Computed values

reactant complex for gas-phase abstraction from Ta(CH3O)5 by atomic oxygen to give Ta(CH3O)4(HCHO) and OH, in the S = 1 spin state by PW6B95-D3(BJ)//ωB97X-D3(BJ) (remark: not checked against measurements) -> enthalpy at 298 K relative to the separated reactants -77.0 kJ/mol
pristine (-111) facet of m-ZrO2, I atom (in I3Ti; bonded to Ti) of reacted TiI4 (split into I3Ti (on O and Zr) and I (on Zr)), areal coverage of 0.75 per square nanometer by HSE06 ΔSCF on r²SCAN+rVV10 geometries (remark: its lab check passed, but had no case like this; other products may be lower) -> core-level I 3d5/2 binding energy (from the vacuum level of the adsorbate-free surface, calibrated to one measured line) 624.00 eV